Compound	Symmetry	Functional	Result
Cr(PO4)F	P-1	r2SCAN+U	ratio of bulk modulus to shear modulus 1.47; vl 5.68 km/s; shear wave velocity 3.39 km/s; Debye velocity 3.75 km/s; Debye temp. 494 K; minimum phonon thermal conductivity 1.4 W m-1 K-1
NaIn2VF6	R-3m	HSE06	size of the largest magnetic moment inside any vanadium atomic sphere 1.55 μ_B